r2SCAN+rVV10 gives the band of the umbrella of CH3 bonded to N (mixed with the antisymmetric deformation of CH3 bonded to N; 4 modes per cell) at the reacting site before the step O-H* + O-Hf(NEtMe)3* → (O)2Hf(NEtMe)2* + HNEtMe (earlier: Hf(NEtMe)4 binds at O-H and loses NEtMe as HNEtMe) on amorphous SiO2 surface carrying 4.1 × 10¹⁴ OH/cm² (1.5 nm² cell) (remark: such values missed their lab check in r2SCAN+rVV10; one small patch, and a learned potential made the glass) an intensity-weighted ⟨ν̃_harm⟩ of 1445 1/cm and a harmonic freq. (deuterated, H → D) of 1073 1/cm.

r2SCAN+rVV10 gives the band of the Si-C stretch of CH3 bonded to Si (mixed with the wag of SiH2 bonded to C and Ge; one mode per cell) at the reacting site after the step SiH3CH3(g) → SiH2CH3* + H* (at neighbouring atoms of two dimers in one row (bare Si and bare Ge)) on bare silicon (001) surface with a 2×1 reconstruction (2.4 nm² cell) (remark: the product may have lower forms) a harm. freq. of 707 1/cm and a harmonic freq. (deuterated, H → D) of 630 1/cm.